Simulation summary

According to r2SCAN-D4//ωB97X-D3(BJ), the reactant complex of the gas-phase abstraction Cu(Me-amd) + NH2 → Cu(CH3NC(CH2)NCH3) + NH3 (doublet; Me-amd: N,N'-dimethylacetamidinate) (remark: not checked against measurements) has a ΔH_298 with respect to the isolated reactants of -270.9 kJ/mol.

According to r2SCAN-D4//ωB97X-D3(BJ), the product-side complex in the gas-phase protolytic ligand exchange HfH3(CH3O) + H2 → HfH4 + CH3OH (in the singlet electronic state) (remark: not checked against measurements) has a ΔH_298 with respect to the isolated reactants of 145.5 kJ/mol.